DFT results

NbO2, two-dimensional (2D) nanosheet / PBEsol / average DOS within approximately ±0.2 eV of the Fermi level: 0.749 states/eV per atom
TaMoCN (R3m) / PBE / average DOS within approximately ±0.2 eV of the Fermi level: 0.345 states/eV per atom / average v_F: 5.776 10⁵ m/s
CuAl (P-6m2), +1.6% (0001) biaxial strain / PBEsol+D3(BJ)-ATM / average DOS within approximately ±0.2 eV of the Fermi level: 0.246 states/eV per atom / E(ε) − E(0): 4.451 meV/atom / mean biaxial stress (tension positive): 3.467 GPa
Zr4C3N (Pm-3m) / r2SCAN+rVV10 / average DOS within approximately ±0.2 eV of the Fermi level: 0.177 states/eV per atom
TaTiN2 (P-6m2) / LDA / average DOS within approximately ±0.2 eV of the Fermi level: 0.429 states/eV per atom / average v_F: 3.934 10⁵ m/s
MgEu (Pm-3m), -2% uniaxial strain along [001] / PBE (remark: doubtful) / average DOS within approximately ±0.2 eV of the Fermi level: 1.631 states/eV per atom / spin polarisation near the Fermi level: 56.47 %
V2Nb3TaC3 (Cm), shear strain of +4.5% between the [001] and [010] directions / PBEsol / average DOS within approximately ±0.2 eV of the Fermi level: 0.413 states/eV per atom / E(ε) − E(0): 7.718 meV/atom / tangential stress: 4.277 GPa
CdNb (Pmma) / MS2 / average DOS within approximately ±0.2 eV of the Fermi level: 0.752 states/eV per atom / average v_F: 3.947 10⁵ m/s